DFT results

Within r2SCAN meta-GGA, VAl$_2$Cd$_4$Li$_5$S$_{12}$ [P2] is found to have an E$_{form}$ of -1.16 eV/atom. BiSb$_2$Te$_4$ [R$\bar{3}$m] was studied in vdW-DF3-opt2, where its E$_{form}$ equals -0.09 eV/atom. V4O4(PO4)F [P4/n] was studied in r²SCAN+U, where its shear modulus equals 58 GPa and its Young's modulus (Y) equals 149 GPa. Cu$_2$As$_2$O$_7$ [Fdd2] was studied in r²SCAN+U, where its computed smallest valence-to-conduction band separation at the same k-point equals 2.50 eV and its computed band gap in the presence of spin-orbit coupling equals 2.30 eV. Within G₀W₀@HSE06 with spin-orbit coupling, HgNa$_2$Ge [Cmcm] (start: HSE06) is found to have a class margin from G₀W₀ quasiparticle energies of 0.27 eV, an E$_{inv}$ (G0W0, negative for inverted bands) of -0.54 eV and a lasting inversion energy E$_{inv}$ at the G_0W_0 level of -0.27 eV. Within r²SCAN+U, MnVO4 [Cm] is found to have a density ρ of 4.45 g/cm3. Within r2SCAN meta-GGA, Mo$_3$N$_4$ [P$\bar{3}$1m] is found to have an E$_{form}$ of -0.50 eV/atom. Within r²SCAN+U, IrCo$_2$O$_4$ [Pnnm] is found to have an E$_{form}$ of -1.12 eV/atom. Within r2SCAN meta-GGA, a (010)-oriented surface of ordered CoGe$_{0.5}$Si$_{0.5}$ [P2$_1$] (spin-restricted) is found to have a surface energy γ of 1.69 J m-2. Within r2SCAN meta-GGA, Sc$_3$B [P$\bar{6}$m2] (remark: the magnetic order is undecided) is found to have a total magnetic moment per atom of 0.41 μ_B/atom. A (10$\bar{1}$1)-oriented surface of hcp Fe was studied in r2SCAN meta-GGA (remark: perhaps lowered by a distortion), where its surface energy γ equals 1.56 J m-2. Measurements on Fe (Im-3m) find a mean surface energy of 1.95 J/m². Rh$_2$NiSb$_3$ [P$\bar{6}$m2] was studied in r²SCAN+rVV10, where its average volume per atom equals 18.3 A^3/atom.